First-principles data

formula & space group & case & functional & remark & result \\
\hline
Al$_{3}$Sc & Pm$\bar{3}$m & Cu₃Au-type, simple shear on the (110) plane in the [1$\bar{1}$0] direction, other stress components relaxed & r2SCAN & - & lowest phonon frequency (over a small supercell's wavevectors without the translations, negative if imaginary, at 17.5% shear strain) 1.78 THz \\
RuO$_{2}$ & P4$_{2}$/mnm & rutile-type structure, uniaxial tension along [100], other stresses relaxed & r2SCAN & run without spin, though a magnetic state lies lower at the highest stress; past the first instability in r2SCAN & lowest phonon frequency (over a small supercell's wavevectors without the translations, negative if imaginary, at 17.5% tensile strain) -4.38 THz; lowest phonon frequency (over a small supercell's wavevectors without the translations, negative if imaginary, at 20% tensile strain) -6.35 THz; lowest phonon frequency (over a small supercell's wavevectors without the translations, negative if imaginary, at 22.5% tensile strain) -7.56 THz; lowest phonon frequency (over a small supercell's wavevectors without the translations, negative if imaginary, at 25% tensile strain) -8.13 THz \\
NiSi$_{2}$ & Fm$\bar{3}$m & CaF2 prototype, tensile axis ∥ [110], all other σ$_{ij}$ = 0 & r2SCAN & - & lowest phonon frequency (over a small supercell's wavevectors without the translations, negative if imaginary, at 12.5% tensile strain) 2.80 THz; lowest phonon frequency (over a small supercell's wavevectors without the translations, negative if imaginary, at 15% tensile strain) 2.16 THz \\
KTaO$_{3}$ & Pm$\bar{3}$m & cubic perovskite phase, loaded in tension along [100] under uniaxial-stress conditions & r2SCAN & past the first instability in r2SCAN & lowest phonon frequency (over a small supercell's wavevectors without the translations, negative if imaginary, at 1% tensile strain) -3.83 THz; lowest phonon frequency (over a small supercell's wavevectors without the translations, negative if imaginary, at 2.5% tensile strain) -6.47 THz; lowest phonon frequency (over a small supercell's wavevectors without the translations, negative if imaginary, at 5% tensile strain) -9.34 THz; lowest phonon frequency (over a small supercell's wavevectors without the translations, negative if imaginary, at 10% tensile strain) -12.60 THz; lowest phonon frequency (over a small supercell's wavevectors without the translations, negative if imaginary, at 17.5% tensile strain) -14.63 THz \\
Ru & Fm-3m & under a constant hydrostatic tension of 2 GPa, in shear on (111) along [11-2], other stresses relaxed, stress and strain counted from the hydrostatic state & r2SCAN & - & lowest phonon frequency (over a small supercell's wavevectors without the translations, negative if imaginary, at 7% shear strain) 2.20 THz \\
P & Cmce & black phosphorus structure, a < c < b, uniaxial tension along [010], other stresses relaxed & r²SCAN+rVV10 & - & lowest phonon frequency (over a small supercell's wavevectors without the translations, negative if imaginary, at 5% tensile strain) 0.39 THz \\
Mo$_{2}$C & Pbcn & ζ-Fe$_{2}$N type, a < c < b, tensile σ along [001] only, all other stress components zero & r2SCAN & past the first instability in r2SCAN & lowest phonon frequency (over a small supercell's wavevectors without the translations, negative if imaginary, at 15% tensile strain) -1.27 THz; lowest phonon frequency (over a small supercell's wavevectors without the translations, negative if imaginary, at 17.5% tensile strain) -2.08 THz \\
W$_{5}$Si$_{3}$ & I4/mcm & W$_{5}$Si$_{3}$-type crystal, [1$\bar{1}$1] shear loading on (110), cell otherwise free to relax & r2SCAN & - & lowest phonon frequency (of the zone-centre optical modes, negative if imaginary, at 21% shear strain) 1.60 THz \\
TiB$_{2}$ & P6/mmm & AlB$_{2}$ prototype, [2$\bar{1}$$\bar{1}$0] tensile loading, all other stresses zero & r2SCAN & past the first instability in r2SCAN & lowest phonon frequency (over a small supercell's wavevectors without the translations, negative if imaginary, at 20% tensile strain) 1.49 THz; lowest phonon frequency (over a small supercell's wavevectors without the translations, negative if imaginary, at 22.5% tensile strain) -6.10 THz \\
WS$_{2}$ & P6$_{3}$/mmc & 2H polytype, pure shear stress on the (0001) plane in the [2$\bar{1}$$\bar{1}$0] direction & r²SCAN+rVV10 & - & lowest phonon frequency (over a small supercell's wavevectors without the translations, negative if imaginary, at 6.1% shear strain) 0.48 THz \\
GaSb & F-43m & in shear on (111) along [1-10], other stresses relaxed & r2SCAN & - & lowest phonon frequency (over a small supercell's wavevectors without the translations, negative if imaginary, at 24.5% shear strain) 0.84 THz \\
NbAl$_{3}$ & I4/mmm & D022 structure, uniaxial tension along [100] at a constant hydrostatic pressure of 8 GPa, all other stress components relaxed, stress and strain measured from the hydrostatic state & r2SCAN & past the first instability in r2SCAN & lowest phonon frequency (over a small supercell's wavevectors without the translations, negative if imaginary, at 15% tensile strain) -1.59 THz \\
ZrN & Fm$\bar{3}$m & pure shear stress on the (111) plane in the [1$\bar{1}$0] direction & r2SCAN & - & lowest phonon frequency (over a small supercell's wavevectors without the translations, negative if imaginary, at 21% shear strain) 1.38 THz \\
TiAl & P4/mmm & L10 phase, relaxed shear along [1$\bar{1}$0] on the (110) plane & r2SCAN & run without spin, though a magnetic state lies lower at the highest stress & lowest phonon frequency (over a small supercell's wavevectors without the translations, negative if imaginary, at 21% shear strain) 1.62 THz \\
CdS & F-43m & in shear on (111) along [1-10], other stresses relaxed & r2SCAN & - & lowest phonon frequency (over a small supercell's wavevectors without the translations, negative if imaginary, at 31.5% shear strain) 1.05 THz \\
RuSi & Pm$\bar{3}$m & under equibiaxial tensile strain in the (100) plane, relaxed along the normal & r2SCAN & - & lowest phonon frequency (over a small supercell's wavevectors without the translations, negative if imaginary, at 4% biaxial strain) 2.34 THz; lowest phonon frequency (over a small supercell's wavevectors without the translations, negative if imaginary, at 6% biaxial strain) 1.32 THz \\
MoSi2 & P6222 & C40 structure, in tension along [0001], other stresses relaxed & r2SCAN & treated as a metal, though r2SCAN gives it a small gap & lowest phonon frequency (over a small supercell's wavevectors without the translations, negative if imaginary, at 10% tensile strain) 3.77 THz; lowest phonon frequency (over a small supercell's wavevectors without the translations, negative if imaginary, at 12.5% tensile strain) 2.79 THz \\
TaC & Fm$\bar{3}$m & tensile loading in the [110] direction, uniaxial stress state & r2SCAN & - & lowest phonon frequency (over a small supercell's wavevectors without the translations, negative if imaginary, at 7.5% tensile strain) 0.34 THz \\